## Sc2GaAlO6 [R3]
GGA-PBE results
electron band mass: 0.61 m_e

## SnNiCuAg [F4̄3m, no. 216]
MACE-MPA-0 (machine-learned potential) results
bulk elastic modulus: 109 GPa

## ordered Cd₀.₅Zn₀.₅Cl₂ [P2/m, no. 10], two-dimensional (2D) nanosheet, 3 layers
PBE0@PBE results
calculated E_gap: 5.96 eV

## Ru₂YSi₂ (100) [I4/mmm, no. 139], 4.1 Å film
r²SCAN results
electronic DOS in a window of about ±0.2 eV centered on the Fermi energy: 0.845 states/eV per atom

## ordered AlTe₀.₅Se₀.₅, neutral antisite Te on the Se sublattice in a sheet, 36-atom cell
HSE06@PBE results
remark: doubtful
EA: 3.28 eV

## TaN, (101̄0) thin film, about 8 Å thick
revPBE results
vacuum work function: 3.87 eV

## AlLi [I4₁/amd, no. 141], Mg atom occupying a Li lattice site, under -0.75% of biaxial strain in the (001) plane, 1 in 16
GGA-PBEsol results
energy of substitution: 0.82 eV

## ordered Ge₀.₅Si₀.₅O₂ (010) [P2₁/c, no. 14], 8.7 Å film
r²SCAN results
EA: 5.03 eV

## Mo₄W₃ (001) [C2/m, no. 12], 5.2 Å film
GGA-PBE results
electronic DOS in a window of about ±0.2 eV centered on the Fermi energy: 1.186 states/eV per atom

## ordered LiAlSi₁.₅Ge₀.₅O₆ [P1, no. 1]
GGA-PBE results
E_form: -2.61 eV/atom

## ordered ZnS₀.₈Te₀.₂ [I4̄m2, no. 119]
r²SCAN results
electron band mass: 0.18 m_e

## B20 RuSi (001), 16.6 Å film
r²SCAN results
vacuum work function: 4.65 eV

## diamond cubic Si
GGA-PBE results
cell parameter a: 5.469 Å
experiment: a = 5.43 Å (face-centred cubic)

## VMoS4 [P-1]
rVV10 results
cell parameter a: 3.245 Å
length of lattice vector b: 5.624 Å
c-axis length: 6.742 Å
density ρ: 4.235 g cm⁻³
mean nearest-neighbor separation: 2.394 Å
mean nearest-neighbour (NN) distance of vanadium for a coordination number of 6: 2.386 Å

## ordered Sn₀.₂Si₀.₈C [P3m1, no. 156], neutral Si vacancy (site 4 of 4), 30-atom cell
GGA-PBEsol results
remark: doubtful: the moment doesn't fit the electron count, so bands are partly filled on this k-mesh
calculated largest spacing between adjacent energy levels near the Fermi level: 0.321 eV
calculated gap between the highest occupied and lowest unoccupied levels: 0.000 eV

## Na2Zn [I4/mcm]
MACE-MPA-0 (machine-learned potential) results
remark: doubtful: it relaxed to a cell whose proportions differ from the given one's by over 8%
cell volume per atom: 27.2 Å3/atom

## ordered Ga₀.₄Al₀.₆Sb [Cm, no. 8], neutral Sb vacancy (site 4 of 5), 30-atom cell, from the pure elements
GGA-PBEsol results
remark: doubtful: it includes the strain energy of another functional's geometry
E_form: 3.50 eV

## NiPdCoFe₃ [Amm2, no. 38]
PET-OMat-S (machine-learned potential) results
cell volume per atom: 11.3 Å3/atom

## CoRuSi₂ (110) [P4/mmm, no. 123], 6.1 Å film
optB88-vdW results
calculated E_gap: 0.00 eV

## MgGeP2 [Pna21], (010) surface, 4.1 Å film
r²SCAN results
ionisation energy: 5.96 eV

## Al₂InN₃ [Cmc2₁, no. 36], neutral N vacancy (next to 3 Al and 1 In), 24-atom cell, from the pure elements
PET-OMat-S+D3(BJ) (machine-learned potential) results
E_form: 3.87 eV

## VOCl [Pmmn, no. 59]
PBE+D3(BJ) results
net magnetization: 0.67 μB per atom

## CsPbCl2F [Cmmm]
GGA-PBE results
electron band mass: 0.33 m_e

## Ga₃B₂As₄Sb (112̄0) [R3m, no. 160], 7.7 Å film
AM05 results
calculated E_gap: 0.92 eV

## MoTiC (112̄0) [P3m1, no. 156], 4.5 Å film
GGA-PBE results
mean nearest-neighbor separation: 2.042 Å
extent of the slab's atomic coordinates along the surface normal: 2.996 Å
min. internuclear distance: 2.012 Å

## ordered Cd₀.₇₅Hg₀.₂₅S₀.₇₅Se₀.₂₅ [P3m1, no. 156], Sb atom occupying a Cd lattice site (site 2 of 3), 1 in 12
GGA-PBE results
cell parameter a: 4.312 Å
c-axis length: 13.87 Å
mean dopant-site bond length (CN = 4): 2.680 Å
lattice volume change on a per-atom basis: 2.486 %

## WC-type NbN (112̄0), 8.7 Å film
MACE-MPA-0 (machine-learned potential) results
surface energy σ: 2.39 J/m²

## Ge3Si3N8 [R-3m], neutral Ge vacancy (4-fold site), 28-atom cell
GGA-PBEsol results
average outward displacement of the defect's nearest neighbors: 0.163 Å
greatest distance moved by any host atom: 0.177 Å

## R-Nb₂O₅ (100) [C2/m, no. 12], 6.4 Å film
GGA-PBEsol results
surface energy σ: 0.79 J/m²

## Al₂GaIn₃P₂As₄ [Pm, no. 6]
GGA-PBEsol results
cell volume per atom: 24.5 Å3/atom

## baddeleyite-type TaNO (001), 10.3 Å film
GGA-PBEsol results
EA: 5.18 eV

## ordered Hf₀.₂₅Zr₀.₇₅O₂ [P4̄m2, no. 115], Nb atom occupying a Zr lattice site (site 2 of 2), 1 in 12
GGA-PBEsol results
cell parameter a: 3.578 Å
c-axis length: 10.31 Å
mean dopant-site bond length (CN = 4): 2.000 Å
lattice volume change on a per-atom basis: -0.339 %